DFT results

| Crystal | System | Method | Average distance between the defect Be atom and 4 neighboring C atoms [angstrom] |
|---|---|---|---|
| 4H-SiC | Be_{Si} defect, 4H host, defect with charge -2 and trigonal C3v symmetry | PBEsol at r2SCAN's lattice | 1.893 |